Calculations on neutral interstitial selenium in Y₂MnSe₄ (space group No. 227) (28-atom simulation cell) with r2SCAN-L yield a theoretical widest DOS gap near the Fermi level EF of 0.892 eV and a theoretical electronic gap between occupied and empty levels of 0.892 eV.
With mBEEF, we obtain for Pt substituting for Ir (next to 1 Co and 6 La) in La6Ir2CoAu (space group R3) (1 in 6) (remark: doubtful: it includes the strain energy of another functional's geometry) a substitution energy of -0.81 eV.
With HISS+SOC, we obtain for the CaYPt₂ (110) surface (space group No. 123) (d_slab = 7.3 Å) a theoretical electronic band gap of 0.00 eV.
Calculations on Sr₂TaNb₄CO₈ (space group No. 74) (closely spaced impurity pair) with r2SCAN yield a shortest C–C distance of 2.921 Å.